Computed values

r2SCAN+rVV10 gives monoclinic RbK₂TlI₄ in P2/m an effective mass of holes at 14° to the ab-plane normal of 1.7 m_e, an effective hole mass parallel to b of 4.4 m_e and a hole effective mass at 14° from the a axis of 6.4 m_e.

r2SCAN+rVV10 gives monoclinic HgAu₂Te₂ in C2/m a hole mass along the a-axis of 0.057 m_e, an effective hole mass along the ab-plane normal of 1.1 m_e and an effective hole mass parallel to b of 1.4 m_e.